| Crystal | Space group | Case | Theory | Remark | Result |
|---|---|---|---|---|---|
| rutile O2Ti | P4_2/mnm, #136 | Zr dopant on a Ti site, charge 0, atom: Ti with 6 O at 1.92 to 1.99 Å, 3.0 Å from the defect | HSE06 ΔSCF on r²SCAN geometries | such values missed their lab check, which had only other elements | core-level Ti 2p binding-energy shift (relative to the perfect crystal) -0.10 eV |
| monoclinic HfO2(010) sandwiched between TiN(001) electrodes with an excess of 7.5 O atoms/nm² | - | Ti atom (bonded to 3 O at 1.99 to 2.10 Å and 3 N at 2.10 to 2.21 Å; 4.0 Å from the defect's centre; 0.4 Å outside the electrode's outer plane) at Al on N's site (in the electrode's outer plane) in a stack | LAK ΔSCF on r²SCAN geometries | atoms' shifts narrowly missed their lab check; one small model of the interface; includes a wider rearrangement of the stack; atoms move off their sites | core-level Ti 2p binding-energy shift (relative to the same atom without the defect) 0.11 eV |